We ran MACE-MPA-0 (machine-learned potential) on orthorhombic Cd₂Fe₃B₂ (Cmmm) and found that its Voigt–Reuss–Hill shear modulus is 62.61 GPa, its VRH Young's modulus is 159.2 GPa, its VRH Poisson's ratio is 0.272, its vL (polycrystal) is 4.972 km s⁻¹, its transverse acoustic velocity vT in polycrystalline form is 2.784 km s⁻¹ and its Debye temperature from elastic constants is 401.2 K.
We ran GGA-PBEsol on monoclinic AuV (P2₁/m) and found that its Voigt–Reuss–Hill shear modulus is 29.15 GPa, its VRH Young's modulus is 83.08 GPa, its VRH Poisson's ratio is 0.425, its vL (polycrystal) is 4.079 km s⁻¹, its transverse acoustic velocity vT in polycrystalline form is 1.473 km s⁻¹ and its Debye temperature from elastic constants is 200.6 K.
We ran r2SCAN+D3(BJ) on ScOBr (Pmmn) and found that its Voigt–Reuss–Hill shear modulus is 25.24 GPa, its VRH Young's modulus is 62.09 GPa and its VRH Poisson's ratio is 0.230.
When tetragonal Ti₂Mn₂CSi₂ (I4/mmm) is calculated with r²SCAN (remark: doubtful: the run may have ended in a false, metastable or unconverged electronic or spin state), the Voigt–Reuss–Hill shear modulus is 44.62 GPa, the VRH Young's modulus is 121.7 GPa, the elastic stiffness c11 is 224.4 GPa and the elastic stiffness c12 is 218.5 GPa.